Simulation summary

| formula | space group | system | method | remark | result |
|---|---|---|---|---|---|
| PtMnF₆ | No. 148 | (101̄0) surface plane, 7.6 Å film | r2SCAN+rVV10 | not the ground state; doubtful: it includes the strain energy of another functional's geometry | surface energy 0.84 J m⁻² |
| AuPd₆Sb₂ | No. 12 | (010) surface plane, 6.2 Å film | r2SCAN meta-GGA | - | work function 4.78 eV |
| SnSi₃CGe₃ | No. 25 | point defect Al_{Si} (next to 2 C), 8.33% Al | OFR2 | - | electronic density of states near the Fermi level (within about 0.4 eV) 0.137 states/eV per atom |
| α-MoO3 | Pnma | Ge substituting for O (site 1 of 3), 8.33% Ge | DFT (PBEsol) | - | calculated gap between the highest occupied and lowest unoccupied levels 0.000 eV |
| AgAu | No. 51 | (001) surface plane, 20.0 Å film | r2SCAN+rVV10+SOC | - | work function 5.03 eV |
| PtBa₂ | No. 166 | - | r2SCAN+SOC | - | calculated band-gap energy 0.00 eV |
| YSc2N3 | Cmcm | Si substituting for N (next to 2 Sc and 3 Y), 1 in 18 | RS-DDH | - | calculated largest gap near EF 1.100 eV; calculated gap between the highest occupied and lowest unoccupied levels 1.100 eV; total spin magnetic moment of the cell 1 μ_B; maximum local spin moment 0.350 μ_B |
| YK₂SbS₄ | No. 10 | point defect Sb_{S}[0] (next to 2 Sb and 1 Y), 32-atom cell | ωB97X | doubtful: the cells may be in different spin or electronic states, so their differences needn't come from the stated change | calculated largest gap near EF 4.464 eV |
| ordered BaAu₃Si₀.₅Ge₀.₅ | No. 99 | - | DFT (PBEsol) | - | formation enthalpy -0.55 eV/atom |
| BiMnSe₂I | No. 12 | - | r2SCAN+rVV10 | not the ground state | maximum local spin moment 4.584 μ_B |
| ordered Rb₁.₅KLi₀.₅Bi | No. 166 | - | DFT (PBEsol) | doubtful: the gap is so narrow that the bands may be inverted | electron effective mass m* 0.07 m_0 |
| Cu₂BaSi | No. 194 | (112̄0) surface plane, 10.3 Å film | r2SCAN+SOC | - | work function 2.81 eV |